DFT results

| compound | symmetry | system | method | remark | surface energy γ [J/m^2] |
|---|---|---|---|---|---|
| monoclinic zirconium iron germanide (ZrFe3Ge2) | P2_1/m | (100) surface plane | r2SCAN | - | 1.4 |
| SrLaAlO4 | Cmcm | (010) surface | r2SCAN | - | 0.9 |
| rhombohedral Pt2Cu3 intermetallic | R-3m | (01-15) surface plane | r2SCAN | - | 1.7 |
| Tb7NiI12 | R-3 | (10-10) surface | r2SCAN | - | 0.1 |
| tetragonal Fe3Co intermetallic | P4/mmm | (111) surface plane | r2SCAN | - | 2.6 |
| (310) monoclinic Mg2Ge2AsP3 surface | C2 | - | r2SCAN | may be polar | 0.9 |
| CaCu3Ti4O12 | Im-3 | (100) surface | r2SCAN | - | 1.1 |
| PtTh3Te2 | C2/m | (021) surface | r2SCAN+rVV10 | - | 1.2 |
| monoclinic gallium aluminum nitride (GaAl2N3) | Cm | (111) surface plane | r2SCAN | - | 2.2 |
| (11-2) monoclinic Sn2OF5 surface | C2/m | - | r2SCAN+rVV10 | - | 0.6 |
| tetragonal PrZnGa3 intermetallic | I-4m2 | (112) surface plane | r2SCAN | - | 0.8 |
| ZrZn | Pm-3m | (221) surface | r2SCAN | - | 2.0 |
| CaLaMgTaO6 | P21 | (11-1) surface | r2SCAN | - | 1.4 |
| YSn2 | Cmcm | (101) surface | r2SCAN | - | 0.9 |
| monoclinic strontium iron aluminum oxide (Sr2FeAl3O8) | P2_1 | (110) surface plane | r2SCAN | - | 1.4 |
| (011) orthorhombic Ta2BiO6F surface | Imma | - | r2SCAN | - | 0.7 |
| Li3Zn2F7 | Cmc21 | (001) surface | r2SCAN | - | 0.7 |
| hexagonal Ti5Sn3 intermetallic | P6_3/mcm | (10-11) surface plane | r2SCAN | perhaps lowered by a distortion | 1.7 |
| cubic MnOs intermetallic | Pm-3m | (210) surface plane | r2SCAN | - | 3.0 |
| (010) monoclinic Zn3TeSe2 surface | Cc | - | r2SCAN | - | 0.3 |
| orthorhombic Mg2Pt2Ga intermetallic | Immm | (112) surface plane | r2SCAN | - | 1.1 |
| (010) double perovskite TaLa2LiO6 surface | - | - | r2SCAN | - | 1.0 |
| monoclinic sodium magnesium oxide (Na2Mg2O3) | P2_1/c | (11-3) surface plane | r2SCAN | - | 1.0 |
| rhombohedral silver bismuth magnesium oxide (Ag3BiMg2O6) | R-3c | (11-20) surface plane | r2SCAN | - | 0.9 |